Computed values

| compound | functional | remark | interfacial work of separation [J/m^2] |
|---|---|---|---|
| tetragonal Pb₂ZrTiO₆(110) [perovskite (100)] with a D022 NbGa₃(001) overlayer | r2SCAN+rVV10 | this method failed a lab check: work of separation | 1.31 |